First-principles data

HSE06 ΔSCF on r2SCAN+rVV10 geometries run on (101) surface of α-cristobalite SiO2 with a single-silanol density of 4.9 nm⁻², N atom (in C6H16HfN2; bonded to 2 C and Hf; one of 2 alike) of the adsorbed product of the step O-H* + O-Hf(NEtMe)3* → (O)2Hf(NEtMe)2* + HNEtMe (earlier: Hf(NEtMe)4 binds at O-H and loses NEtMe as HNEtMe), 0.61 nm⁻² coverage (remark: its lab check passed, but had no case like this; the product may have lower forms) finished: N 1s core-level binding energy (CLBE, from the surface's pre-adsorption vacuum level, aligned to one measured peak) = 403.44 eV